Task: estimate the DFT-r2SCAN result for MnIr3Al4 [Pmmm].
Answer: interband ε2 (0.5 eV) 37, interband ε2 (0.75 eV) 32, interband ε2 (1 eV) 29, interband ε2 (1.25 eV) 27, interband ε2 (1.5 eV) 19 and interband ε2 (2 eV) 13

Task: estimate the DFT-r2SCAN result for Sr2CuAu2 [Immm].
Answer: interband ε2 (0.5 eV) 41, interband ε2 (0.75 eV) 31, interband ε2 (1 eV) 30, interband ε2 (1.25 eV) 21, interband ε2 (1.5 eV) 18 and interband ε2 (2 eV) 7.2

Task: estimate the DFT-r2SCAN result for ZrCuSi [I4/mmm].
Answer: interband ε2 (3 eV) 14 and interband ε2 (5 eV) 9.8

Task: estimate the DFT-r2SCAN result for V8Rh [I4/mmm].
Answer: interband ε2 (0.5 eV) 86, interband ε2 (0.75 eV) 55, interband ε2 (1 eV) 42, interband ε2 (1.25 eV) 39, interband ε2 (1.5 eV) 33 and interband ε2 (2 eV) 27

Q: What does DFT-r2SCAN give for Zr3Zn5 [Cmcm]?
A: The interband ε2 (0.5 eV) is 55, the interband ε2 (0.75 eV) is 50, the interband ε2 (1 eV) is 43, the interband ε2 (1.25 eV) is 35, the interband ε2 (1.5 eV) is 26 and the interband ε2 (2 eV) is 14.

Q: What does DFT-r2SCAN give for Fe3Ni4 [I4/mmm]?
A: The interband ε2 (3 eV) is 15 and the interband ε2 (5 eV) is 5.7.

Task: estimate the DFT-r2SCAN result for HoCoGa5 [P4/mmm].
Answer: interband ε2 (3 eV) 23 and interband ε2 (5 eV) 8.0

Task: estimate the DFT-r2SCAN result for TbNi4Si [Cmmm].
Answer: interband ε2 (3 eV) 9.2 and interband ε2 (5 eV) 6.1

Task: estimate the DFT-r2SCAN result for Sc4AgAl3 [Pmmm].
Answer: interband ε2 (0.5 eV) 25, interband ε2 (0.75 eV) 28, interband ε2 (1 eV) 25, interband ε2 (1.25 eV) 30, interband ε2 (1.5 eV) 30 and interband ε2 (2 eV) 21

Q: What does DFT-r2SCAN give for CoRhIr [Imm2]?
A: The interband ε2 (3 eV) is 17 and the interband ε2 (5 eV) is 5.7.

Task: estimate the DFT-r2SCAN result for CaIrInSn [Cmc21].
Answer: interband ε2 (0.5 eV) 45, interband ε2 (0.75 eV) 33, interband ε2 (1 eV) 20, interband ε2 (1.25 eV) 18, interband ε2 (1.5 eV) 22 and interband ε2 (2 eV) 12

Task: estimate the DFT-r2SCAN result for Sr2Rh4ZnSb3 [P-4m2].
Answer: interband ε2 (0.5 eV) 55, interband ε2 (0.75 eV) 36, interband ε2 (1 eV) 29, interband ε2 (1.25 eV) 23, interband ε2 (1.5 eV) 18 and interband ε2 (2 eV) 16

Task: estimate the DFT-r2SCAN result for ScRuZn [I4mm].
Answer: interband ε2 (3 eV) 21 and interband ε2 (5 eV) 9.4

Task: estimate the r2SCAN+rVV10 result for CsAuCl3 [Pm-3m].
Answer: interband ε2 (0.5 eV) 6.0, interband ε2 (0.75 eV) 9.3, interband ε2 (1 eV) 5.2, interband ε2 (1.25 eV) 1.7, interband ε2 (1.5 eV) 0.77 and interband ε2 (2 eV) 0.44

Q: What does DFT-r2SCAN give for ZrGa [Cmcm]?
A: The interband ε2 (0.5 eV) is 24, the interband ε2 (0.75 eV) is 28, the interband ε2 (1 eV) is 23, the interband ε2 (1.25 eV) is 20, the interband ε2 (1.5 eV) is 19 and the interband ε2 (2 eV) is 14.

Q: What does DFT-r2SCAN give for Hf4NbPd3 [P4/mmm]?
A: The interband ε2 (3 eV) is 7.4 and the interband ε2 (5 eV) is 11.

Q: What does DFT-r2SCAN give for Y2AlGe2 [Immm]?
A: The interband ε2 (0.5 eV) is 33, the interband ε2 (0.75 eV) is 17, the interband ε2 (1 eV) is 15, the interband ε2 (1.25 eV) is 18, the interband ε2 (1.5 eV) is 19 and the interband ε2 (2 eV) is 17.

Task: estimate the DFT-r2SCAN result for CoNiGa2 [P4/mmm].
Answer: interband ε2 (3 eV) 9.4 and interband ε2 (5 eV) 11

Q: What does DFT-r2SCAN give for YPdCu4 [F-43m]?
A: The interband ε2 (0.5 eV) is 85, the interband ε2 (0.75 eV) is 50, the interband ε2 (1 eV) is 48, the interband ε2 (1.25 eV) is 20, the interband ε2 (1.5 eV) is 13 and the interband ε2 (2 eV) is 15.

Q: What does r2SCAN+rVV10 give for Y8PTe3Se3 [R-3m]?
A: The interband ε2 (3 eV) is 4.2 and the interband ε2 (5 eV) is 6.2.

Task: estimate the DFT-r2SCAN result for La2RhAu3Sn4 [P-4m2].
Answer: interband ε2 (0.5 eV) 55, interband ε2 (0.75 eV) 33, interband ε2 (1 eV) 21, interband ε2 (1.25 eV) 22, interband ε2 (1.5 eV) 26 and interband ε2 (2 eV) 18

Q: What does DFT-r2SCAN give for CrRu4Al3 [I4/mmm]?
A: The interband ε2 (3 eV) is 16 and the interband ε2 (5 eV) is 8.0.

Task: estimate the DFT-r2SCAN result for Ti5Ge3 [P63/mcm].
Answer: interband ε2 (3 eV) 9.9 and interband ε2 (5 eV) 9.7

Task: estimate the DFT-r2SCAN result for Pt5AlSi [P4/mmm].
Answer: interband ε2 (3 eV) 17 and interband ε2 (5 eV) 6.9